DFT results

When Ca2GdYLi4Pb4 in C2/m is calculated with DFT-PBEsol, the net spin moment is 0.6 μB per atom. We ran PBEsol+U on the (010) surface of AgCoF4 in Cmmm (10.9 Å film) (remark: not the ground state) and found that its net spin moment is 0.7 μB per atom. When perovskite manganese titanate is calculated with DFT-PBEsol (remark: not the ground state), the net spin moment is 1.0 μB per atom. When a MoO$_8$VW$_2$(010) slab in Cmm2 (10.2 Å film) is calculated with DFT-PBEsol, the net spin moment is 0.0 μB per atom. We ran DFT-PBEsol on Mn4Al4Si3Ge in I4mm and found that its net spin moment is 0.5 μB per atom. We ran BEEF-vdW on the (100) surface of FeIr2Rh in I-4m2 (7.5 Å film) and found that its net spin moment is 0.9 μB per atom. We ran DFT-PBEsol on a Ge$_2$LuMn$_2$(100) slab in I4/mmm (5.8 Å film) and found that its net spin moment is 0.8 μB per atom. When MnAu6Ag2 in C2/m is calculated with SOGGA, the net spin moment is 0.5 μB per atom.